Simulation summary

compound & system & functional & remark & result \\
\hline
reaction Ir(EtCp)(cod)* → Ir(cyclo[CCH2CH2CHCHCH2CH2CH])(EtCp)* + H* on Ir(111) precovered with 5.0 O per nm² & 1.61 nm² cell, cod: 1,5-cyclooctadiene & harmonic transition-state theory on RPBE//rev-vdW-DF2 & the barrier may be too high, as the path starts above the reactants' lowest state; any barrier to entering the layer is left out; may be too fast, as any rise to the separated fragments isn't counted & log10 γ (reaction probability per gas-phase collision with the surface, no blocking by the layer, 300 °C) -18.8 \\
amorphous organosilicate dielectric (SiCOH) averaging 0.33 methyl groups per silicon atom (simulated as Si₃₀C₁₀O₅₅H₃₀) & reaction Si-O + HCl → Si-Cl + H-O of one molecule with one Si-O bond, one bond selected for low ETS, r = 1.65 Å, θ(Si–O–Si) = 122°, nearest neighbors of attacked Si: 3 O and 1 C, of leaving O: 2 Si & PBE0-D3(BJ) on r2SCAN+rVV10 geometries & not checked against measurements; the glass is a bond-switching model & initial-state energy (molecule next to the bond) referenced to the free gas and the bare glass -0.41 eV \\
Rh(Me-amd) adsorbed on Rh(111) & Me-amd: N,N'-dimethylacetamidinate & optB88-vdW//rev-vdW-DF2 & the same calculation in rev-vdW-DF2 missed its lab check & formation energy relative to Rh(s), CH₄(g), NH₃(g) and H₂(g) 4.28 eV \\
wz-GaN with a cation-site Y concentration of 16.7% & (0001) epitaxial film, biaxial strain of 0%, alloy modelled by one Ga₄₀Y₈N₄₈ SQS, spatially uniform P reversal passing through hexagonal BN-like layers & r2SCAN+rVV10 & - & transition-state cell volume normalised by the number of cation sites 24.01 Å3; saddle-point c/a ratio 1.565; calculated energy gap (at the transition state) 2.09 eV \\
electron-attachment-induced NH₂ loss from gas-phase MgF(NH₂) giving MgF⁻ & - & r2SCAN-D4//ωB97X-D3(BJ) & not checked against measurements & thermochemical threshold Eth(0 K) 2.07 eV \\
amorphous SiO2 with 4.1 OH per nm², carrying the product of O-H* + Ru(EtCp)(dmpd) → O-Ru(EtCp)* + Hdmpd & H2 adsorbed, slab cell with a surface area of 1.45 nm² & transition-state theory on optB88-vdW//r2SCAN+rVV10 & not checked against measurements; one patch of a glass that a learned potential made; the precursor's own reaction is doubtful; the slab has a lower form & activation energy for molecular desorption from the Arrhenius equation at 250 °C 0.25 eV; log10(k_des/s⁻¹) for molecular desorption at 150 °C 12.3; log10(k_des/s⁻¹) for molecular desorption at 250 °C 12.9 \\
a-SiN:H with 20 at.% H (Si₄₄N₆₂H₂₆ model) & reaction Si-H + H2 → Si-H + H2 of one molecule with one Si-H bond, attack at Si bearing 1 H and 3 N, leaving H attached to 1 Si, one 1.45 Å bond chosen as representative & rev-vdW-DF2 on r2SCAN+rVV10 geometries & the same calculation in r2SCAN+rVV10 missed its lab check on reaction energies; the glass is a bond-switching model; an exchange, so it measures only a rearrangement of the glass & reaction energy (relative to the gas-phase molecule and pristine glass, by-product in the gas phase, negative if exothermic) 0.00 eV \\
β-Si₃N₄ (0001) facet functionalized with NH₂ at 6.0/nm² and NH at 6.0/nm² & C atom (in C12H27HfO3; bonded to O and 3 C; one of 3 alike) of the adsorbed product of the step N-H* + Hf(OtBu)4 → N-Hf(OtBu)3* + tBuOH, adsorbed at a surface density of 0.67 × 10¹⁴ per cm² & r2SCAN ΔSCF on r2SCAN+rVV10 geometries & not checked against measurements; the product may have lower forms & core-level C 1s binding-energy shift (relative to C bonded to O and 3 C in gaseous Hf(OtBu)4) -1.08 eV; initial-state part of the C 1s shift (relative to C bonded to O and 3 C in gaseous Hf(OtBu)4) -0.30 eV; final-state (screening) part of the C 1s shift (relative to C bonded to O and 3 C in gaseous Hf(OtBu)4) -0.78 eV \\